Computed values

We ran detailed balance with unit sticking on r2SCAN+rVV10//rev-vdW-DF2 on CH3CH(CH3)CHC(CH3)CH3 adsorbed on the Ru(10-15) surface (remark: the same calculation in rev-vdW-DF2 missed its lab check on binding energies) and found that its desorption rate constant at 200 °C, log10(k/s⁻¹) is -6.6, its desorption rate constant at 300 °C, log10(k/s⁻¹) is -2.2 and its desorption rate constant at 400 °C, log10(k/s⁻¹) is 0.9.

When the etch step *WBr + *Br → WBr2(g) (the W is an adatom, and takes Br from the terrace) on W(110) with a terrace Br coverage of 0.9 nm⁻² (1.13 nm² surface cell) is calculated with r2SCAN+rVV10, the tungsten-bromine distance in the transition-state geometry, for the bond that forms is 2.97 Å, the r‡(W-Br), shorter of two cleaved bonds is 2.77 Å, the W-Br interatomic distance at the saddle point, longer of two bonds the reaction breaks is 4.26 Å and the ω_imag at the TS, lower bound on its absolute value is 48 cm-1.

When the reaction [C5H9O2]* + MoO2Cl2 → Cl* + [C5H9O2]MoO2Cl* at a full inhibitor layer of pivalic acid (bound by tBuCOOH → C5H9O2* + ½ H2; 3.9 per nm²) on pristine TiN(100) (at a gas pressure of 10 Pa, in a 1.78 nm² simulation cell) is calculated with transition-state theory on rev-vdW-DF2//r2SCAN+rVV10 (remark: not checked against measurements; from a constrained structure, not a true saddle; its electronic state is in doubt; the adsorbed precursor is ionized, so this holds only at about one per cell; the reference layer relaxed to a lower form; with estimated vibrations), the Arrhenius activation energy for reaction from the adsorbed state (400 °C) is 3.65 eV and the log10 of the surface reaction rate constant relative to the adsorbed state, k in s⁻¹, T = 400 °C is -16.8.

We ran r2SCAN with HSE06 band edges on interstitial Co in bixbyite In2O3 in Ia-3 (remark: a lower state may be missing; such peaks were too low in GaN) and found that its vertical emission energy for radiative hole capture by the +1 state is 1.55 eV.

When an interstitial Pt atom (Pt(i)) in quartz (silicon dioxide) in P3221, trigonal (spin-polarized, total moment 0 μB at charge state +2 and 1 μB at charge state +1) is calculated with r2SCAN meta-GGA (remark: a lower electronic state was found; such barriers missed their lab check, and real ones can be far lower), the classical barrier to hole trapping by the defect in charge state +1, from configuration-coordinate curves is 0.01 eV and the activation barrier for capture of a hole at charge +1, Marcus model is 0.03 eV.

When the fcc Ir(111)/F (12.1 atoms/nm²)/fcc Ir(111) interface (listed from the bottom up, close-packed rows parallel, the two leads twinned) is calculated with RPBE (remark: the same calculation in r2SCAN missed its lab check; an idealized interface), the work of separation for the easiest cleavage plane is 0.44 J/m².

We ran r2SCAN-D4//ωB97X-D3(BJ) on gas-phase negative ion formation via e⁻ + ZrCl4(C2H4) → ZrCl3(C2H4)⁻ + Cl (remark: not checked against measurements) and found that its thermodynamic threshold energy at 0 K is 1.59 eV.

When the reaction HBr(g) → HBr(surface, split or whole) on HBr-dosed m-ZrO2(-111), initially clean, at an uptake of 5.3 HBr nm⁻² (1.33 nm² surface cell) is calculated with r2SCAN+rVV10 (remark: not checked against measurements; a rebuilt layer, which a real surface needn't reach), the avg. reaction energy, zero to current coverage is -1.74 eV and the mean energy of reaction for raising the coverage from 3.0 per nm² to this value is -1.33 eV.

When the aqueous cleavage of the Ge-Si bond of GeH2(SiH3)-SiH3 (a cluster model of SiGe) by OH⁻ (3 further explicit waters, etchant at 1 mol/L, direct path with no adduct) is calculated with ωB97M-V/SMD//B3LYP-D4 (remark: this method missed its lab check; no saddle was found, so a constrained structure stands in for it), the ΔG(separated reactants → TS1) at 25 °C for Ge–Si cleavage with Ge–O formation and H transfer is 116.9 kJ mol⁻¹.

We ran r2SCAN+rVV10//rev-vdW-DF2 on the reaction Ti(CH3)* → Ti* + CH3* on Al-terminated Al3Ti(110) (remark: this method puts whole depositions too far uphill) and found that its energy change of the surface reaction, each species adsorbed on its own is 0.68 eV.

When a Ga atom (with a share of the trapped electrons; neighbours O at 1.91, 1.93 and 1.95 Å; nearest metal Ga at 2.45 Å; 1.14 Å from the defect) at an O vacancy holding one H (charge -1; as H on metal; the missing O was bonded to 3 Ga; nearest metals Ga at 1.1 Å, Ga at 1.6 Å, Ga at 2.5 Å, Ga at 3.1 Å and Ga at 3.4 Å) in amorphous form of Ga2O3 is calculated with HSE06 on r2SCAN geometries (remark: such values missed their lab check; a learned potential made the glass; metals trap two of the electrons, and in HSE06 such forms are almost never as stable as charge +1), the ⁷¹Ga C_Q is -16.4 MHz and the asymmetry parameter of the nuclear quadrupole interaction is 0.62.

We ran ωB97X-D3(BJ) on gaseous ZrCl4(PH3) (name: tetrachloro(phosphine)zirconium) and found that its Hirshfeld charge of the zirconium atom is 0.53 e, its lowest Cl Hirshfeld atomic charge is -0.20 e, its max. Hirshfeld charge on one Cl atom is -0.19 e and its Hirshfeld charge on PH3 is 0.23 e.

When the removal of one surface atom as MoF6(g) on F-covered Mo(110) at a coverage of 21.5 F atoms/nm², starting from the clean surface (0.84 nm² surface cell) is calculated with rev-vdW-DF2//r2SCAN+rVV10 (remark: not checked against measurements; a rebuilt layer, which a real surface needn't reach; an upper bound), the removal energy of the most easily removed site found, with surface species providing any ligands is 0.47 eV.

When Y2O3(111) (bixbyite, fluorinated, bridging F at 3.1 nm⁻²) is calculated with PBEsol ΔSCF on r2SCAN+rVV10 geometries (remark: its lab check passed, but had no case like this; its calibration, in a metal, may not carry over), the Y 3d5/2 binding energy (interior line, about 4 Å deep, referenced to the vacuum level, calibrated to one measured line) is 160.84 eV.

When an O atom (bonded to 3 Ga; 3.99 Å from the defect) at interstitial H (charge -1; as H on metal; nearest metals Ga at 1.6 Å, Ga at 2.2 Å, Ga at 3.0 Å, Zn at 3.1 Å and Zn at 3.3 Å) in amorphous Ga-Zn-O with Ga:Zn = 1:1 is calculated with r2SCAN meta-GGA (remark: such values missed their lab check; a learned potential made the glass; usually not the lowest form at this charge), the oxygen-17 quadrupolar coupling C_Q is 6.10 MHz and the asymmetry parameter of the nuclear quadrupole interaction is 0.27.

We ran ωB97M-V//ωB97X-D3(BJ) on gaseous InMe(NiPr2) (name: (diisopropylamido)(methyl)indium) and found that its cation relaxation energy (E_relaxed − E_neutral geometry) is -1.31 eV and its energy change of the anion on relaxation from the neutral geometry is -0.53 eV.

When an In atom (bonded to 5 O; 2.92 Å from the defect) at an O vacancy (charge 0; the missing O was bonded to 1 In and 2 Ga; nearest metals Ga at 1.7 Å, Ga at 1.7 Å, In at 2.5 Å, In at 2.9 Å and Ga at 3.2 Å) in amorphous In-Ga-O with In:Ga = 1:1 is calculated with r2SCAN meta-GGA (remark: not checked against measurements; a learned potential made the glass; with the core hole its sign may differ), the In 1s binding energy shift in the initial-state approximation, relative to the In mean in the pristine film is 0.24 eV and the initial-state In 1s core-level shift (CLS) from the same atom's binding energy in the pristine structure is -0.03 eV.

We ran ωB97M-V//ωB97X-D3(BJ) on the gas-phase dissociation ZnH(NMe2)⁻ → ZnH + NMe2⁻ (remark: not checked against measurements; the ion is at best metastable) and found that its 0 K dissociation energy is 2.23 eV.

We ran r2SCAN+rVV10 on an anatase cell of 24 TiO2 units in which indium replaces 2 of the titanium atoms and 1 oxygen atom is missing (lowest-energy config. found, stress = 0, s.g. Pmm2, ideal-anatase axes a ≤ b) (remark: not checked against measurements) and found that its lattice constant a is 3.774 Å, its lattice parameter b is 3.793 Å, its unit-cell dimension c is 9.755 Å and its unit-cell volume per formula unit (V/Z) is 34.91 Å³.

We ran unimolecular rate theory on ωB97M(2)//PBE0-D3(BJ) on gaseous AlH2(CH2CHCH2) (10 Pa partial pressure, N2 buffer gas at 100 Pa) (remark: the same calculation in ωB97M-V missed its lab check on main-group rates) and found that its log10(total rate constant/s⁻¹) for single-step unimolecular thermal decomposition at 100 °C is -5.4, its log10(total rate constant/s⁻¹) for single-step unimolecular thermal decomposition at 200 °C is -1.5, its log10(total rate constant/s⁻¹) for single-step unimolecular thermal decomposition at 300 °C is 1.0, its log10(total rate constant/s⁻¹) for single-step unimolecular thermal decomposition at 400 °C is 2.8 and its thermal decomposition temperature, defined by k = 0.01 s⁻¹ for total one-step unimolecular decomposition is 185 °C.

When one additional Mg atom in an amorphous SiO2 network carrying one OH group per six Si atoms (EF − E_VBM = Eg/2) is calculated with PBEsol on r2SCAN geometries (remark: not checked against measurements; the glass is a bond-switching model), the equilibrium charge state is 2 e.

We ran r2SCAN meta-GGA on vacancy-assisted Co migration in pentatitanium trisilicide in P63/mcm, hexagonal (on the Ti sublattice, in a pair with one Ti vacancy) and found that its magnetic moment of the cobalt atom in the minimum-energy configuration is 1.35 μ_B, its defect-induced volume change upon relaxation, lowest-energy state is -13.5 Å³, its shortest Co-Ti distance in the lowest-energy state is 2.52 Å and its shortest Co-Si distance in the lowest-energy state is 2.54 Å.

We ran r2SCAN meta-GGA on a Zn atom (bonded to 4 O; 3.37 Å from the defect) at an O vacancy (charge 0; the missing O was bonded to 2 In, 1 Ga and 1 Zn; nearest metals In at 1.9 Å, In at 2.2 Å, Ga at 2.4 Å, Zn at 3.0 Å and Zn at 3.4 Å) in amorphous InGaZnO_x (In/Ga/Zn molar ratio 2/1/3) (remark: not checked against measurements; a learned potential made the glass; includes a lasting rearrangement of the glass; with the core hole its sign may differ) and found that its Zn 1s binding energy shift in the initial-state approximation, relative to the Zn mean in the pristine film is 0.12 eV and its initial-state Zn 1s core-level shift (CLS) from the same atom's binding energy in the pristine structure is 0.00 eV.

We ran rev-vdW-DF2//r2SCAN+rVV10 on the reaction Fe* + Cl* + H2(g) → FeH* + HCl(g) at a top Fe atom (originally bonded to 5 Cl) on FeCl2(10-14) (1.50 nm² cell) (remark: not checked against measurements; a structure isn't fully relaxed; its electronic state is in doubt) and found that its reaction energy ΔE for taking up the ligand is 1.45 eV.

When an O atom (bonded to 1 Ga and 2 Zn; to 4 Zn without the defect; 2.33 Å from the defect) at an O vacancy holding two H (charge +2; as one H on metal and a hydroxyl; the missing O was bonded to 2 Ga and 1 Zn; nearest metals Ga at 1.4 Å, Zn at 1.9 Å, Ga at 2.3 Å, Zn at 3.6 Å and Zn at 3.6 Å) in amorphous Ga-Zn-O with Ga:Zn = 1:5 is calculated with r2SCAN meta-GGA (remark: such values missed their lab check; a learned potential made the glass; includes a lasting rearrangement of the glass; the sign means little, as η is near 1), the oxygen-17 quadrupolar coupling C_Q is 5.02 MHz and the asymmetry parameter of the nuclear quadrupole interaction is 0.91.

When interstitial O in TiSi2 in Fddd (most stable site, O next to 2 Si and 1 Ti) is calculated with r2SCAN meta-GGA, the net Bader charge of oxygen is -1.68 e and the O Bader volume is 10.1 Å³.

When gaseous Hf(NMe2)4(OH2) is calculated with PBE0-D3(BJ) (remark: a species has a lower, rearranged form), the shortest Hf-N bond in the coordination sphere of the central atom is 2.046 Å, the r_max(Hf–N), central atom to ligand is 2.089 Å, the Hf-O internuclear separation (center-ligand) is 2.549 Å, the IAO partial charge of the central Hf atom is 1.40 e and the Bader charge of the central Hf atom is 2.49 e.

When rock salt Al0.83Sc0.17N with Y on 12.5% of the cation sites (stress-free, one quasi-random Al34Sc8Y6N48 cell) is calculated with HSE06 on r2SCAN+rVV10 geometries (remark: not checked against measurements), the ΔE_VBM with respect to the wurtzite phase (aligned at anion sites) is 1.08 eV and the ΔCBM vs. wurtzite, anion alignment is -0.93 eV.

We ran HSE06 on r2SCAN geometries on an O atom (bonded to 2 In and 1 Zn; 3.33 Å from the defect) at an O vacancy (charge 0; the missing O was bonded to 2 In and 3 Zn; nearest metals Zn at 2.0 Å, In at 2.0 Å, Zn at 2.1 Å, In at 2.2 Å and Zn at 2.5 Å) in amorphous In-Zn-O with In:Zn = 1:2 (remark: such values missed their lab check; a learned potential made the glass; it may ionize in a larger cell) and found that its oxygen-17 quadrupolar coupling C_Q is 3.10 MHz.

We ran r2SCAN+rVV10 on polar orthorhombic (Pca21) ZrO2 with Ge on 12.5% of the cation sites, with the dopants filling adjacent cation planes in turn, normal to the polar phase's a axis (stress-free, Zr28Ge4O64 cell) (remark: not checked against measurements) and found that its bulk modulus K (VRH) is 200 GPa and its shear modulus G (VRH) is 98 GPa.

We ran r2SCAN on r2SCAN+rVV10 geometries on the adsorbed product of the step Si-H* + B2H6 → Si-B2H5* + H2 on H–Si(100)(2×1) with one Si–H bond per dimer atom (surface coverage 0.85 nm⁻²) (remark: the product may have lower forms) and found that its vacuum level (VL) shift due to the adsorbate, referenced to the adsorbate-free surface is -0.08 eV.

We ran r2SCAN meta-GGA on the Ti adatom on the Si/Ti-terminated (010) surface of FeB-type TiSi (unreconstructed surface) (remark: this method missed its lab check on pure metals' adatoms; its lowest form is Ti on Si's site plus Si adatom; may not be converged with the cell's size; uses lower magnetic states in which it wasn't relaxed; this ideal face wouldn't be stable in equilibrium) and found that its migration energy Em for motion along [001] is 1.81 eV, its E_f + Em, diffusion ∥ [001], stoichiometric, 300 °C is 2.81 eV and its saddle-point energy for hopping along [001], referenced to the unreconstructed defect is 1.20 eV.